Simulation summary

compound  space group  system  theory  remark  result
monoclinic ZnTiSiO₅  Cc  aluminum-on-silicon substitution, 1/4 substitution  PBEsol  -  total spin magnetic moment of the cell 1 Bohr magnetons; maximum spin magnetic moment on a single atom 0.110 Bohr magnetons
rhombohedral InGa₆P₇  R3m  neutral gallium vacancy (site 6 of 6), 42-site supercell  PBEsol  doubtful: the moment doesn't fit the electron count, so bands are partly filled on this k-mesh  total spin magnetic moment of the cell 0.763 Bohr magnetons; maximum spin magnetic moment on a single atom 0.137 Bohr magnetons
tetragonal ordered Sr₀.₅Ca₀.₅TiO₃  I4̄2m  neutral titanium vacancy, 40-site supercell  SCAN  -  total spin magnetic moment of the cell 4 Bohr magnetons; maximum spin magnetic moment on a single atom 0.411 Bohr magnetons
hexagonal Ga₃P₂As  P6₃mc  neutral phosphorus vacancy (site 1 of 2), 36-site supercell  mBEEF  doubtful  total spin magnetic moment of the cell 1 Bohr magnetons
LiMnPO5  P-1  neutral Mn vacancy (site 2 of 2), 32-atom cell  PBEsol  -  total spin magnetic moment of the cell 1 Bohr magnetons; maximum spin magnetic moment on a single atom 2.270 Bohr magnetons
InGaZnO4  R3m  Fe substituting for Ga, 1 in 7  WC  -  total spin magnetic moment of the cell 5 Bohr magnetons; maximum spin magnetic moment on a single atom 3.991 Bohr magnetons
orthorhombic BaZnO₂ (barium zincate)  Cmcm  neutral barium vacancy, 32-site supercell  r2SCAN  -  total spin magnetic moment of the cell 2 Bohr magnetons; maximum spin magnetic moment on a single atom 0.189 Bohr magnetons
tetragonal Mg₂AgAlS₄  I4̄2m  sodium-on-magnesium substitution, 1/10 substitution  PBEsol  -  total spin magnetic moment of the cell 0.918 Bohr magnetons; maximum spin magnetic moment on a single atom 0.058 Bohr magnetons
CaGeO3  C2/c  neutral Ca vacancy (site 2 of 2), 40-atom cell  PBEsol  -  total spin magnetic moment of the cell 2 Bohr magnetons; maximum spin magnetic moment on a single atom 0.344 Bohr magnetons
A-type yttrium oxide  P3̄m1  barium-on-yttrium substitution, 1/18 substitution  r2SCAN  -  total spin magnetic moment of the cell 0.926 Bohr magnetons; maximum spin magnetic moment on a single atom 0.136 Bohr magnetons
FeIn2Se4  I-4  Cu substituting for Fe, 1 in 5  r2SCAN  -  total spin magnetic moment of the cell 17 Bohr magnetons; maximum spin magnetic moment on a single atom 3.532 Bohr magnetons
tetragonal tungsten trioxide  P4/ncc  rhodium-on-tungsten substitution, 12.5% Rh doping  PBEsol  doubtful: the moment doesn't fit the electron count, so bands are partly filled on this k-mesh  total spin magnetic moment of the cell 2.778 Bohr magnetons; maximum spin magnetic moment on a single atom 0.897 Bohr magnetons
MnCr2SnO6  R3  Fe substituting for Cr (site 2 of 2), 1 in 8  r2SCAN  -  total spin magnetic moment of the cell 6 Bohr magnetons; maximum spin magnetic moment on a single atom 4.272 Bohr magnetons
trigonal MgZn₅S₅Se  P3m1  neutral zinc vacancy (site 5 of 5), 36-site supercell  BEEF-vdW  doubtful: the moment doesn't fit the electron count, so bands are partly filled on this k-mesh  total spin magnetic moment of the cell 1.5 Bohr magnetons; maximum spin magnetic moment on a single atom 0.204 Bohr magnetons
rhombohedral Ba₂La₂NiTe₂O₁₂  R3̄  neutral barium vacancy, 38-site supercell  r2SCAN  -  total spin magnetic moment of the cell 6 Bohr magnetons; maximum spin magnetic moment on a single atom 1.912 Bohr magnetons
monoclinic MgCd₂Zn₃S₆  Cm  neutral zinc vacancy (site 1 of 3), 36-site supercell  r2SCAN  doubtful: the moment doesn't fit the electron count, so bands are partly filled on this k-mesh  total spin magnetic moment of the cell 1.881 Bohr magnetons; maximum spin magnetic moment on a single atom 0.264 Bohr magnetons
trigonal Ni₇Ag₂  P3̄1m  neutral nickel vacancy (next to 6 Ag and 6 Ni), 27-site supercell  HSEsol  doubtful  total spin magnetic moment of the cell 17.26 Bohr magnetons
monoclinic Hg₂PCl₂  C2/m  silver-on-mercury substitution (next to 1 Cl and 1 P), 1/12 substitution  r2SCAN+D4  -  total spin magnetic moment of the cell 1 Bohr magnetons; maximum spin magnetic moment on a single atom 0.283 Bohr magnetons
monoclinic RbScCr₂O₈  C2/m  neutral scandium on the chromium site, 36-site supercell  r2SCAN+rVV10  -  total spin magnetic moment of the cell 1 Bohr magnetons; maximum spin magnetic moment on a single atom 0.360 Bohr magnetons
InGaO₃ II  -  vanadium-on-gallium substitution, 1/6 substitution  optB88-vdW  -  total spin magnetic moment of the cell 1.933 Bohr magnetons; maximum spin magnetic moment on a single atom 1.702 Bohr magnetons
monoclinic Ti₃SiO₈  P2/m  neutral titanium vacancy (site 1 of 2), 48-site supercell  LC-ωPBE  -  total spin magnetic moment of the cell 4 Bohr magnetons; maximum spin magnetic moment on a single atom 0.799 Bohr magnetons
orthorhombic Al₂NP  Pmn2₁  neutral nitrogen vacancy, 32-site supercell  AK13  -  total spin magnetic moment of the cell 1.002 Bohr magnetons; maximum spin magnetic moment on a single atom 0.121 Bohr magnetons
monoclinic ordered Ga₁.₅Al₀.₅Se₀.₅Te₂.₅  Cm  bismuth-on-tellurium substitution (site 2 of 5), 1/15 substitution  r2SCAN+D4  doubtful  total spin magnetic moment of the cell 0.223 Bohr magnetons; maximum spin magnetic moment on a single atom 0.028 Bohr magnetons
Mn2CoAl  F-43m  V substituting for Mn (next to 4 Co and 4 Mn), 1 in 16  PBEsol  doubtful  total spin magnetic moment of the cell 14.01 Bohr magnetons; maximum spin magnetic moment on a single atom 2.393 Bohr magnetons